Relaxed structures from a DFT study of these cases:
- MoCl5 adsorbed on a full inhibitor layer of pentanenitrile (bound by BuCN → C5H8N* + ½ H2; 2.8 per nm²) on bare TiN(100)
- MoCl5 adsorbed on a full inhibitor layer of pentanenitrile (bound by BuCN → C5H8N* + ½ H2; 2.8 per nm²), less one molecule per cell, on bare TiN(100)
- the reaction MoCl5 → MoCl4* + Cl* at a full inhibitor layer of pentanenitrile (bound by BuCN → C5H8N* + ½ H2; 2.8 per nm²), less one molecule per cell, on bare TiN(100)

They can include metastable forms and reference structures, such as a clean host or a free molecule. Learned potentials proposed many of the starting structures, and made any amorphous part.

A slab (C25Cl5H40MoN85Ti80, net moment 2.6 μB), relaxed in r2SCAN+rVV10 with the first 80 atoms held:
236
Lattice="13.3585 0 0 0 13.3585 0 0 0 27.5" pbc="T T F"
N 0 0 6
N 6.679 0 6
Ti 4.676 0.668 6
Ti 11.355 0.668 6
N 2.672 1.336 6
N 9.351 1.336 6
Ti 0.668 2.004 6
Ti 7.347 2.004 6
N 5.343 2.672 6
N 12.023 2.672 6
Ti 3.34 3.34 6
Ti 10.019 3.34 6
N 1.336 4.008 6
N 8.015 4.008 6
Ti 6.011 4.676 6
Ti 12.691 4.676 6
N 4.008 5.343 6
N 10.687 5.343 6
Ti 2.004 6.011 6
Ti 8.683 6.011 6
N 0 6.679 6
N 6.679 6.679 6
Ti 4.676 7.347 6
Ti 11.355 7.347 6
N 2.672 8.015 6
N 9.351 8.015 6
Ti 0.668 8.683 6
Ti 7.347 8.683 6
N 5.343 9.351 6
N 12.023 9.351 6
Ti 3.34 10.019 6
Ti 10.019 10.019 6
N 1.336 10.687 6
N 8.015 10.687 6
Ti 6.011 11.355 6
Ti 12.691 11.355 6
N 4.008 12.023 6
N 10.687 12.023 6
Ti 2.004 12.691 6
Ti 8.683 12.691 6
Ti 0 0 8.112
Ti 6.679 0 8.112
N 4.676 0.668 8.112
N 11.355 0.668 8.112
Ti 2.672 1.336 8.112
Ti 9.351 1.336 8.112
N 0.668 2.004 8.112
N 7.347 2.004 8.112
Ti 5.343 2.672 8.112
Ti 12.023 2.672 8.112
N 3.34 3.34 8.112
N 10.019 3.34 8.112
Ti 1.336 4.008 8.112
Ti 8.015 4.008 8.112
N 6.011 4.676 8.112
N 12.691 4.676 8.112
Ti 4.008 5.343 8.112
Ti 10.687 5.343 8.112
N 2.004 6.011 8.112
N 8.683 6.011 8.112
Ti 0 6.679 8.112
Ti 6.679 6.679 8.112
N 4.676 7.347 8.112
N 11.355 7.347 8.112
Ti 2.672 8.015 8.112
Ti 9.351 8.015 8.112
N 0.668 8.683 8.112
N 7.347 8.683 8.112
Ti 5.343 9.351 8.112
Ti 12.023 9.351 8.112
N 3.34 10.019 8.112
N 10.019 10.019 8.112
Ti 1.336 10.687 8.112
Ti 8.015 10.687 8.112
N 6.011 11.355 8.112
N 12.691 11.355 8.112
Ti 4.008 12.023 8.112
Ti 10.687 12.023 8.112
N 2.004 12.691 8.112
N 8.683 12.691 8.112
Ti 11.355 0.642 10.234
Ti 4.672 0.674 10.246
N 9.354 1.328 10.248
Ti 0.681 1.999 10.233
Ti 7.346 1.989 10.227
N 5.344 2.667 10.245
N 12.022 2.662 10.236
Ti 3.333 3.326 10.232
Ti 10.007 3.317 10.222
N 1.337 4.005 10.234
N 8.014 4.005 10.234
Ti 6.005 4.652 10.215
Ti 12.704 4.668 10.216
N 4.008 5.347 10.24
N 10.688 5.342 10.235
Ti 1.998 5.999 10.228
Ti 8.681 6.017 10.222
N 0.002 6.683 10.226
N 6.679 6.682 10.236
Ti 4.685 7.373 10.226
Ti 11.364 7.365 10.22
N 2.672 8.018 10.245
N 9.35 8.023 10.241
Ti 0.665 8.705 10.217
Ti 7.341 8.713 10.219
Ti 3.343 10.04 10.24
Ti 10.023 10.039 10.235
Ti 12.694 11.349 10.249
Ti 2 12.688 10.249
Ti 8.677 12.692 10.246
N 2.673 1.331 10.259
N 5.339 9.362 10.255
N 12.019 9.355 10.257
N 1.337 10.688 10.26
N 8.014 10.693 10.253
Ti 6.005 11.358 10.251
N 4.004 12.031 10.278
N 10.687 12.021 10.266
N 0.003 13.353 10.27
N 6.675 13.355 10.263
Ti 12.014 2.673 12.228
Ti 8.021 4.023 12.233
Ti 4.011 5.346 12.23
Ti 10.687 5.345 12.224
Ti -0.001 6.67 12.23
Ti 6.681 6.681 12.231
Ti 9.354 8.004 12.243
N 4.66 0.685 12.315
N 11.373 0.681 12.296
N 0.647 2.009 12.296
N 7.375 2.026 12.293
N 3.357 3.369 12.324
Ti 1.313 4.035 12.336
N 6.018 4.687 12.329
N 12.672 4.676 12.334
Ti 2.684 7.999 12.254
N 0.675 8.646 12.263
N 7.36 8.658 12.286
N 3.338 10.012 12.331
N 10.017 10.007 12.346
N 6.006 11.373 12.326
N 12.69 11.35 12.331
N 1.995 12.689 12.327
N 8.661 12.686 12.318
Ti 2.688 1.376 12.356
Ti 9.357 1.36 12.383
Ti 5.352 2.696 12.38
N 10.02 3.351 12.351
N 2.008 6.015 12.363
N 8.685 6.013 12.378
N 4.676 7.336 12.365
N 11.349 7.328 12.352
Ti 5.324 9.342 12.375
Ti 11.989 9.323 12.386
Ti 1.326 10.647 12.406
Ti 8.021 10.678 12.391
Ti 3.973 12.039 12.424
Ti 10.694 12.002 12.395
Ti 6.683 13.342 12.386
Ti 0.026 13.356 12.409
H 0.34 6.628 14.397
N 6.619 0.22 14.527
N 12.208 9.279 14.523
N 5.558 9.378 14.512
N 10.509 12.222 14.527
N 2.556 1.774 14.568
H 7.442 3.871 14.583
H 2.097 8.08 14.607
C 6.162 1.292 14.699
C 9.665 1.269 14.71
C 5.674 2.589 14.697
C 1.923 2.779 14.715
C 1.092 3.848 14.706
H 5.107 5.128 14.727
H 7.367 6.285 14.749
C 13.307 9.672 14.708
C 6.606 9.889 14.698
C 1.263 10.086 14.701
C 7.892 10.386 14.712
C 10.107 13.315 14.708
H 11.605 2.208 14.762
H 0.069 3.472 14.802
H 8.836 8.439 14.771
H 3.283 9.401 14.765
H 11.896 4.902 14.931
Cl 3.777 12.144 14.863
Cl 0.122 13.339 14.856
H 8.653 1.348 15.102
H 4.678 2.624 15.137
H 10.234 3.298 15.052
C 2.31 9.052 15.105
H 9.925 9.804 15.056
H 7.956 11.405 15.096
H 1.397 11.043 15.203
C 10.633 2.303 15.279
C 6.592 3.667 15.268
H 2.315 5.525 15.279
C 8.93 9.421 15.279
C 0.259 6.151 15.391
C 5.834 4.963 15.535
C 1.347 5.091 15.54
H 11.505 6.53 15.514
C 12.191 5.689 15.63
C 6.748 6.171 15.652
H 6.188 7.093 15.802
H 0.485 6.971 16.075
H 7.07 3.337 16.197
Mo 2.289 0.367 16.26
H 5.243 4.841 16.448
H 7.45 6.058 16.483
H 3.392 6.864 16.482
H 1.401 4.796 16.595
H 12.074 5.29 16.641
C 2.412 8.808 16.611
H 4.486 8.237 16.662
C 10.885 2.179 16.781
H 9.668 7.209 16.848
C 8.794 9.19 16.782
H 11.27 1.177 16.995
C 3.521 7.833 16.973
H 1.446 8.479 17.011
H 7.778 8.852 17.013
H 11.688 2.864 17.062
H 10.832 8.518 17.071
H 2.609 9.774 17.08
Cl 4.236 1.01 17.342
C 9.816 8.192 17.305
H 8.92 10.154 17.286
H 8.835 1.764 17.402
H 9.271 3.479 17.421
Cl 1.052 1.985 17.454
C 9.644 2.468 17.614
Cl 1.629 12.043 17.711
H 3.557 7.655 18.048
H 9.739 8.069 18.386
H 9.866 2.396 18.679

A slab (C25Cl5H40MoN85Ti80, net moment 1 μB), relaxed in r2SCAN+rVV10 with the first 80 atoms held:
236
Lattice="13.3585 0 0 0 13.3585 0 0 0 27.5" pbc="T T F"
N 0 0 6
N 6.679 0 6
Ti 4.676 0.668 6
Ti 11.355 0.668 6
N 2.672 1.336 6
N 9.351 1.336 6
Ti 0.668 2.004 6
Ti 7.347 2.004 6
N 5.343 2.672 6
N 12.023 2.672 6
Ti 3.34 3.34 6
Ti 10.019 3.34 6
N 1.336 4.008 6
N 8.015 4.008 6
Ti 6.011 4.676 6
Ti 12.691 4.676 6
N 4.008 5.343 6
N 10.687 5.343 6
Ti 2.004 6.011 6
Ti 8.683 6.011 6
N 0 6.679 6
N 6.679 6.679 6
Ti 4.676 7.347 6
Ti 11.355 7.347 6
N 2.672 8.015 6
N 9.351 8.015 6
Ti 0.668 8.683 6
Ti 7.347 8.683 6
N 5.343 9.351 6
N 12.023 9.351 6
Ti 3.34 10.019 6
Ti 10.019 10.019 6
N 1.336 10.687 6
N 8.015 10.687 6
Ti 6.011 11.355 6
Ti 12.691 11.355 6
N 4.008 12.023 6
N 10.687 12.023 6
Ti 2.004 12.691 6
Ti 8.683 12.691 6
Ti 0 0 8.112
Ti 6.679 0 8.112
N 4.676 0.668 8.112
N 11.355 0.668 8.112
Ti 2.672 1.336 8.112
Ti 9.351 1.336 8.112
N 0.668 2.004 8.112
N 7.347 2.004 8.112
Ti 5.343 2.672 8.112
Ti 12.023 2.672 8.112
N 3.34 3.34 8.112
N 10.019 3.34 8.112
Ti 1.336 4.008 8.112
Ti 8.015 4.008 8.112
N 6.011 4.676 8.112
N 12.691 4.676 8.112
Ti 4.008 5.343 8.112
Ti 10.687 5.343 8.112
N 2.004 6.011 8.112
N 8.683 6.011 8.112
Ti 0 6.679 8.112
Ti 6.679 6.679 8.112
N 4.676 7.347 8.112
N 11.355 7.347 8.112
Ti 2.672 8.015 8.112
Ti 9.351 8.015 8.112
N 0.668 8.683 8.112
N 7.347 8.683 8.112
Ti 5.343 9.351 8.112
Ti 12.023 9.351 8.112
N 3.34 10.019 8.112
N 10.019 10.019 8.112
Ti 1.336 10.687 8.112
Ti 8.015 10.687 8.112
N 6.011 11.355 8.112
N 12.691 11.355 8.112
Ti 4.008 12.023 8.112
Ti 10.687 12.023 8.112
N 2.004 12.691 8.112
N 8.683 12.691 8.112
Ti 11.352 0.643 10.231
Ti 4.673 0.671 10.239
N 2.674 1.33 10.234
Ti 0.688 2.009 10.224
Ti 7.351 1.99 10.227
N 5.343 2.668 10.243
N 12.024 2.663 10.237
Ti 3.326 3.329 10.227
Ti 10.008 3.32 10.227
N 1.339 4.004 10.241
N 8.015 4.006 10.235
Ti 6.006 4.654 10.216
Ti 12.714 4.668 10.214
N 4.008 5.347 10.241
N 10.692 5.342 10.239
Ti 1.996 5.99 10.227
Ti 8.681 6.018 10.225
N 0.003 6.683 10.232
N 6.678 6.683 10.236
Ti 4.684 7.373 10.229
Ti 11.365 7.362 10.224
N 2.671 8.016 10.247
N 9.35 8.023 10.242
Ti 0.667 8.703 10.22
Ti 7.339 8.712 10.221
Ti 3.344 10.042 10.243
Ti 10.022 10.039 10.236
Ti 12.693 11.348 10.245
Ti 2 12.685 10.242
Ti 8.677 12.693 10.249
N 9.354 1.329 10.25
N 5.338 9.362 10.257
N 12.019 9.353 10.257
N 1.336 10.687 10.257
N 8.013 10.693 10.255
Ti 6.003 11.358 10.253
N 4.004 12.03 10.281
N 10.686 12.021 10.265
N 0.002 13.356 10.266
N 6.676 13.355 10.263
Ti 12.021 2.676 12.224
Ti 8.025 4.022 12.235
Ti 4.007 5.344 12.233
Ti 10.686 5.347 12.231
Ti 0.004 6.666 12.239
Ti 6.679 6.68 12.234
Ti 9.354 8.005 12.245
N 4.665 0.681 12.3
N 11.37 0.684 12.292
Ti 2.701 1.358 12.336
N 0.652 2.012 12.278
N 7.375 2.027 12.296
N 3.352 3.368 12.331
N 6.018 4.687 12.329
N 12.681 4.675 12.334
Ti 2.684 8.009 12.252
N 0.677 8.646 12.27
N 7.358 8.66 12.288
N 3.335 10.016 12.343
N 10.017 10.008 12.344
N 6.003 11.374 12.331
N 12.688 11.356 12.327
N 1.989 12.687 12.32
N 8.66 12.686 12.319
Ti 0.015 0.007 12.396
Ti 9.365 1.363 12.395
Ti 5.358 2.702 12.365
N 10.026 3.351 12.367
Ti 1.32 4.019 12.449
N 2.011 6.008 12.363
N 8.686 6.013 12.38
N 4.674 7.338 12.367
N 11.351 7.328 12.355
Ti 5.32 9.346 12.381
Ti 11.991 9.319 12.385
Ti 1.322 10.66 12.402
Ti 8.018 10.679 12.392
Ti 10.696 12 12.396
Ti 6.677 13.344 12.383
Ti 3.971 12.041 12.451
N 2.548 1.62 14.39
H 0.57 6.46 14.396
N 6.569 0.23 14.531
N 12.199 9.289 14.523
N 5.542 9.396 14.519
N 10.515 12.203 14.518
H 7.382 3.914 14.595
H 2.116 8.187 14.638
C 9.583 1.215 14.727
C 6.116 1.306 14.691
C 5.638 2.604 14.681
C 1.119 3.683 14.654
H 4.997 5.094 14.725
H 7.224 6.325 14.702
H 8.824 8.418 14.708
C 13.285 9.722 14.702
C 6.597 9.891 14.706
C 1.229 10.17 14.691
C 7.89 10.371 14.717
C 10.097 13.289 14.712
Cl 0 0.105 14.83
H 0.069 3.377 14.807
H 3.262 9.53 14.851
Cl 3.723 12.263 14.893
H 8.532 1.178 15.015
C 1.846 2.465 14.996
H 11.951 4.882 14.978
H 9.919 9.767 15.044
H 4.619 2.656 15.06
C 2.281 9.163 15.146
H 7.976 11.383 15.115
H 11.4 2.302 15.214
H 9.92 3.265 15.234
H 1.344 11.148 15.155
C 6.532 3.691 15.271
C 8.922 9.381 15.252
C 0.399 6.027 15.401
H 11.679 6.593 15.369
C 10.34 2.288 15.503
C 5.74 4.97 15.526
H 2.393 5.233 15.455
C 1.37 4.865 15.599
C 12.285 5.716 15.603
C 6.608 6.211 15.609
H 6.016 7.115 15.735
H 0.681 6.837 16.077
Mo 2.172 0.805 16.194
H 7.005 3.367 16.205
H 5.16 4.848 16.446
H 7.318 6.148 16.438
H 3.234 6.95 16.536
H 1.303 4.53 16.641
H 12.089 5.44 16.639
H 9.651 7.095 16.677
C 2.302 8.911 16.653
C 8.787 9.081 16.743
H 4.36 8.287 16.781
C 10.231 2.08 17.015
C 3.373 7.906 17.049
H 10.817 8.376 17.003
H 1.312 8.589 16.994
H 7.767 8.747 16.96
H 2.491 9.87 17.141
C 9.797 8.042 17.206
H 10.801 1.185 17.285
Cl 4.048 1.372 17.347
H 9.183 1.868 17.257
H 8.929 10.017 17.293
Cl 1.464 12.345 17.458
H 10.159 4.176 17.567
Cl 0.775 2.039 17.672
H 11.776 3.451 17.651
C 10.716 3.27 17.827
H 3.363 7.71 18.122
H 9.711 7.84 18.275
H 10.586 3.094 18.895

A slab (C25Cl5H40MoN85Ti80, net moment 1 μB), relaxed in r2SCAN+rVV10 with the first 80 atoms held:
236
Lattice="13.3585 0 0 0 13.3585 0 0 0 27.5" pbc="T T F"
N 0 0 6
N 6.679 0 6
Ti 4.676 0.668 6
Ti 11.355 0.668 6
N 2.672 1.336 6
N 9.351 1.336 6
Ti 0.668 2.004 6
Ti 7.347 2.004 6
N 5.343 2.672 6
N 12.023 2.672 6
Ti 3.34 3.34 6
Ti 10.019 3.34 6
N 1.336 4.008 6
N 8.015 4.008 6
Ti 6.011 4.676 6
Ti 12.691 4.676 6
N 4.008 5.343 6
N 10.687 5.343 6
Ti 2.004 6.011 6
Ti 8.683 6.011 6
N 0 6.679 6
N 6.679 6.679 6
Ti 4.676 7.347 6
Ti 11.355 7.347 6
N 2.672 8.015 6
N 9.351 8.015 6
Ti 0.668 8.683 6
Ti 7.347 8.683 6
N 5.343 9.351 6
N 12.023 9.351 6
Ti 3.34 10.019 6
Ti 10.019 10.019 6
N 1.336 10.687 6
N 8.015 10.687 6
Ti 6.011 11.355 6
Ti 12.691 11.355 6
N 4.008 12.023 6
N 10.687 12.023 6
Ti 2.004 12.691 6
Ti 8.683 12.691 6
Ti 0 0 8.112
Ti 6.679 0 8.112
N 4.676 0.668 8.112
N 11.355 0.668 8.112
Ti 2.672 1.336 8.112
Ti 9.351 1.336 8.112
N 0.668 2.004 8.112
N 7.347 2.004 8.112
Ti 5.343 2.672 8.112
Ti 12.023 2.672 8.112
N 3.34 3.34 8.112
N 10.019 3.34 8.112
Ti 1.336 4.008 8.112
Ti 8.015 4.008 8.112
N 6.011 4.676 8.112
N 12.691 4.676 8.112
Ti 4.008 5.343 8.112
Ti 10.687 5.343 8.112
N 2.004 6.011 8.112
N 8.683 6.011 8.112
Ti 0 6.679 8.112
Ti 6.679 6.679 8.112
N 4.676 7.347 8.112
N 11.355 7.347 8.112
Ti 2.672 8.015 8.112
Ti 9.351 8.015 8.112
N 0.668 8.683 8.112
N 7.347 8.683 8.112
Ti 5.343 9.351 8.112
Ti 12.023 9.351 8.112
N 3.34 10.019 8.112
N 10.019 10.019 8.112
Ti 1.336 10.687 8.112
Ti 8.015 10.687 8.112
N 6.011 11.355 8.112
N 12.691 11.355 8.112
Ti 4.008 12.023 8.112
Ti 10.687 12.023 8.112
N 2.004 12.691 8.112
N 8.683 12.691 8.112
Ti 11.352 0.642 10.231
Ti 4.673 0.671 10.239
N 2.674 1.33 10.235
Ti 0.688 2.009 10.225
Ti 7.351 1.99 10.227
N 5.343 2.668 10.243
N 12.023 2.663 10.237
Ti 3.325 3.329 10.227
Ti 10.008 3.32 10.227
N 1.339 4.004 10.241
N 8.015 4.006 10.236
Ti 6.006 4.654 10.217
Ti 12.714 4.668 10.215
N 4.008 5.347 10.242
N 10.692 5.342 10.239
Ti 1.997 5.99 10.227
Ti 8.681 6.018 10.226
N 0.003 6.683 10.232
N 6.679 6.683 10.237
Ti 4.685 7.373 10.229
Ti 11.365 7.362 10.224
N 2.671 8.016 10.248
N 9.35 8.023 10.242
Ti 0.667 8.704 10.221
Ti 7.339 8.712 10.221
Ti 3.343 10.042 10.242
Ti 10.022 10.039 10.236
Ti 12.693 11.348 10.245
Ti 2 12.685 10.242
Ti 8.677 12.694 10.249
N 9.354 1.329 10.25
N 5.338 9.362 10.257
N 12.019 9.353 10.257
N 1.337 10.687 10.257
N 8.014 10.693 10.255
Ti 6.003 11.358 10.253
N 4.004 12.03 10.281
N 10.686 12.021 10.265
N 0.003 13.356 10.267
N 6.676 13.355 10.263
Ti 12.02 2.677 12.224
Ti 8.025 4.022 12.235
Ti 4.007 5.344 12.234
Ti 10.687 5.347 12.231
Ti 0.004 6.666 12.239
Ti 6.68 6.681 12.235
Ti 9.354 8.005 12.245
N 4.664 0.682 12.3
N 11.37 0.684 12.291
Ti 2.701 1.359 12.337
N 0.652 2.013 12.278
N 7.375 2.027 12.296
N 3.352 3.368 12.331
N 6.018 4.687 12.329
N 12.681 4.675 12.335
Ti 2.685 8.009 12.253
N 0.677 8.646 12.27
N 7.358 8.66 12.287
N 3.335 10.016 12.343
N 10.017 10.008 12.343
N 6.003 11.374 12.331
N 12.689 11.356 12.328
N 1.989 12.687 12.32
N 8.66 12.685 12.318
Ti 0.016 0.007 12.396
Ti 9.364 1.362 12.394
Ti 5.359 2.702 12.364
N 10.026 3.35 12.367
Ti 1.32 4.02 12.448
N 2.011 6.008 12.362
N 8.686 6.013 12.38
N 4.674 7.338 12.368
N 11.351 7.328 12.354
Ti 5.32 9.347 12.38
Ti 11.991 9.318 12.383
Ti 1.322 10.659 12.403
Ti 8.019 10.68 12.392
Ti 10.697 12 12.395
Ti 6.675 13.344 12.383
Ti 3.969 12.042 12.451
N 2.547 1.62 14.392
H 0.579 6.464 14.397
N 6.568 0.23 14.531
N 12.198 9.287 14.522
N 5.542 9.397 14.519
N 10.516 12.203 14.517
H 7.385 3.914 14.594
H 2.114 8.186 14.643
C 9.582 1.214 14.726
C 6.117 1.307 14.691
C 5.639 2.605 14.681
C 1.122 3.685 14.657
H 4.993 5.09 14.731
H 7.22 6.324 14.688
H 8.824 8.419 14.708
C 13.283 9.72 14.701
C 6.597 9.892 14.705
C 1.228 10.169 14.691
C 7.89 10.372 14.716
C 10.098 13.289 14.711
Cl 13.354 0.106 14.83
H 0.072 3.377 14.807
H 3.26 9.531 14.849
Cl 3.727 12.264 14.892
H 8.532 1.176 15.018
C 1.85 2.468 15
H 11.951 4.893 14.963
H 9.918 9.769 15.045
H 4.62 2.659 15.059
C 2.28 9.163 15.147
H 7.974 11.384 15.116
H 11.401 2.302 15.207
H 9.919 3.264 15.229
H 1.341 11.147 15.157
C 6.534 3.691 15.27
C 8.922 9.383 15.252
C 0.401 6.031 15.4
H 11.683 6.604 15.363
C 10.341 2.288 15.498
C 5.743 4.97 15.527
H 2.393 5.236 15.464
C 1.37 4.868 15.603
C 12.285 5.723 15.595
C 6.611 6.213 15.601
H 6.018 7.117 15.728
H 0.681 6.84 16.078
Mo 2.178 0.808 16.196
H 7.009 3.366 16.204
H 7.327 6.153 16.424
H 5.17 4.85 16.452
H 1.298 4.533 16.646
H 12.084 5.442 16.629
H 3.24 6.959 16.573
H 9.648 7.097 16.676
C 2.302 8.921 16.655
C 8.785 9.083 16.743
H 4.364 8.306 16.775
C 10.236 2.083 17.012
H 10.814 8.376 17.007
H 1.315 8.593 16.999
H 7.764 8.75 16.96
C 3.381 7.928 17.062
H 2.484 9.884 17.137
C 9.794 8.042 17.207
H 10.809 1.19 17.282
Cl 4.056 1.366 17.347
H 9.19 1.868 17.256
H 8.928 10.019 17.293
Cl 1.46 12.346 17.452
H 11.779 3.462 17.639
H 10.158 4.179 17.562
Cl 0.787 2.04 17.68
C 10.72 3.276 17.82
H 3.381 7.759 18.139
H 9.705 7.839 18.275
H 10.596 3.1 18.889

A slab (C25H40N85Ti80), relaxed in r2SCAN+rVV10 with the first 80 atoms held:
230
Lattice="13.3585 0 0 0 13.3585 0 0 0 27.5" pbc="T T F"
N 0 0 6
N 6.679 0 6
Ti 4.676 0.668 6
Ti 11.355 0.668 6
N 2.672 1.336 6
N 9.351 1.336 6
Ti 0.668 2.004 6
Ti 7.347 2.004 6
N 5.343 2.672 6
N 12.023 2.672 6
Ti 3.34 3.34 6
Ti 10.019 3.34 6
N 1.336 4.008 6
N 8.015 4.008 6
Ti 6.011 4.676 6
Ti 12.691 4.676 6
N 4.008 5.343 6
N 10.687 5.343 6
Ti 2.004 6.011 6
Ti 8.683 6.011 6
N 0 6.679 6
N 6.679 6.679 6
Ti 4.676 7.347 6
Ti 11.355 7.347 6
N 2.672 8.015 6
N 9.351 8.015 6
Ti 0.668 8.683 6
Ti 7.347 8.683 6
N 5.343 9.351 6
N 12.023 9.351 6
Ti 3.34 10.019 6
Ti 10.019 10.019 6
N 1.336 10.687 6
N 8.015 10.687 6
Ti 6.011 11.355 6
Ti 12.691 11.355 6
N 4.008 12.023 6
N 10.687 12.023 6
Ti 2.004 12.691 6
Ti 8.683 12.691 6
Ti 0 0 8.112
Ti 6.679 0 8.112
N 4.676 0.668 8.112
N 11.355 0.668 8.112
Ti 2.672 1.336 8.112
Ti 9.351 1.336 8.112
N 0.668 2.004 8.112
N 7.347 2.004 8.112
Ti 5.343 2.672 8.112
Ti 12.023 2.672 8.112
N 3.34 3.34 8.112
N 10.019 3.34 8.112
Ti 1.336 4.008 8.112
Ti 8.015 4.008 8.112
N 6.011 4.676 8.112
N 12.691 4.676 8.112
Ti 4.008 5.343 8.112
Ti 10.687 5.343 8.112
N 2.004 6.011 8.112
N 8.683 6.011 8.112
Ti 0 6.679 8.112
Ti 6.679 6.679 8.112
N 4.676 7.347 8.112
N 11.355 7.347 8.112
Ti 2.672 8.015 8.112
Ti 9.351 8.015 8.112
N 0.668 8.683 8.112
N 7.347 8.683 8.112
Ti 5.343 9.351 8.112
Ti 12.023 9.351 8.112
N 3.34 10.019 8.112
N 10.019 10.019 8.112
Ti 1.336 10.687 8.112
Ti 8.015 10.687 8.112
N 6.011 11.355 8.112
N 12.691 11.355 8.112
Ti 4.008 12.023 8.112
Ti 10.687 12.023 8.112
N 2.004 12.691 8.112
N 8.683 12.691 8.112
N 13.355 0.001 10.239
Ti 4.673 0.692 10.245
Ti 11.327 0.654 10.22
N 9.346 1.329 10.249
Ti 0.692 2.03 10.222
Ti 7.352 1.984 10.236
N 12.021 2.668 10.235
Ti 3.33 3.323 10.237
Ti 10.004 3.323 10.223
N 1.339 4.009 10.243
N 8.012 4.004 10.238
Ti 6.003 4.644 10.224
Ti 12.704 4.674 10.221
N 4.009 5.343 10.242
N 10.69 5.346 10.239
Ti 1.997 5.985 10.226
Ti 8.682 6.017 10.223
N 0.004 6.686 10.238
N 6.681 6.677 10.236
Ti 4.692 7.368 10.22
Ti 11.367 7.369 10.225
N 2.671 8.01 10.241
N 9.353 8.023 10.243
Ti 0.667 8.709 10.226
Ti 7.343 8.708 10.219
Ti 3.339 10.024 10.23
Ti 10.023 10.038 10.247
N 1.339 10.693 10.245
Ti 6.023 11.349 10.245
Ti 12.687 11.327 10.23
Ti 2.007 12.686 10.234
N 2.671 1.33 10.26
N 5.344 2.668 10.251
N 5.341 9.358 10.252
N 12.02 9.35 10.26
N 8.02 10.69 10.254
N 4.013 12.028 10.251
N 10.685 12.021 10.26
Ti 8.675 12.691 10.251
N 6.673 13.354 10.264
Ti 13.356 0.009 12.213
Ti 12.013 2.685 12.218
Ti 8.018 4.015 12.233
Ti 4.012 5.348 12.227
Ti 10.687 5.351 12.225
Ti 0.003 6.673 12.235
Ti 6.686 6.677 12.226
Ti 2.677 8.014 12.225
Ti 9.362 8.013 12.244
N 4.65 0.666 12.328
N 11.379 0.686 12.3
N 0.633 2.001 12.308
N 7.366 2.017 12.319
N 3.352 3.359 12.338
N 6.018 4.683 12.346
N 0.694 8.662 12.313
N 7.36 8.654 12.293
N 6.002 11.362 12.327
N 12.688 11.375 12.308
Ti 3.997 12.019 12.261
N 8.667 12.683 12.341
Ti 2.671 1.329 12.374
Ti 9.363 1.349 12.379
Ti 5.339 2.683 12.375
N 10.021 3.352 12.361
Ti 1.318 4.023 12.369
N 12.676 4.68 12.366
N 2.015 6.015 12.351
N 8.685 6.011 12.385
N 4.675 7.331 12.365
N 11.357 7.334 12.367
Ti 5.321 9.329 12.366
Ti 12.026 9.321 12.379
N 3.333 10.012 12.356
N 10.024 10.009 12.357
Ti 1.342 10.703 12.375
Ti 8.01 10.678 12.385
Ti 10.695 12 12.371
N 1.995 12.697 12.352
Ti 6.677 13.343 12.374
H 1.051 6.644 14.504
N 5.535 9.369 14.541
N 6.479 0.163 14.567
N 2.457 1.564 14.572
H 7.413 3.78 14.629
N 12.329 9.346 14.565
H 3.946 11.376 14.596
N 10.661 12.248 14.559
C 9.631 1.226 14.734
C 6.054 1.252 14.736
C 1.907 2.595 14.743
H 5.213 5.155 14.745
H 8.867 8.44 14.723
C 6.595 9.863 14.713
C 13.292 10.008 14.731
C 7.882 10.364 14.724
C 1.058 10.818 14.72
C 10.166 13.306 14.725
C 5.613 2.561 14.761
C 1.256 3.817 14.754
H 11.513 2.272 14.938
H 0.188 3.676 14.936
H 7.488 6.216 14.949
H 0.749 11.86 14.857
H 9.929 9.817 15.032
H 8.602 1.228 15.096
H 4.593 2.644 15.136
H 7.945 11.384 15.106
H 10.086 3.278 15.17
H 2.871 5.167 15.232
C 6.572 3.607 15.327
C 8.944 9.409 15.256
H 2.686 9.506 15.332
C 10.506 2.289 15.389
H 12.386 5.408 15.403
H 2.902 12.541 15.425
C 1.033 6.248 15.529
C 3.353 11.549 15.51
C 5.867 4.93 15.596
C 1.853 4.958 15.578
C 2.262 10.481 15.597
C 6.823 6.091 15.815
H 12.445 7.082 15.945
C 12.954 6.12 16.009
H 6.287 7.03 15.963
H 1.548 7.004 16.132
H 7.053 3.264 16.252
H 5.207 4.81 16.462
H 5.15 12.176 16.549
H 1.946 4.659 16.632
H 1.948 10.408 16.647
H 7.468 5.923 16.681
H 9.851 7.199 16.671
C 4.301 11.507 16.7
C 8.839 9.115 16.751
C 10.646 2.106 16.9
H 4.689 10.499 16.852
H 12.915 5.777 17.045
H 10.91 8.56 17.022
H 7.843 8.719 16.978
H 11.084 1.122 17.095
H 12.494 3.211 17.151
C 9.918 8.147 17.214
H 9.642 2.085 17.338
H 8.926 10.062 17.294
H 11.041 4.18 17.39
C 11.479 3.194 17.558
H 3.779 11.813 17.61
H 9.837 7.928 18.281
H 11.557 3.042 18.636
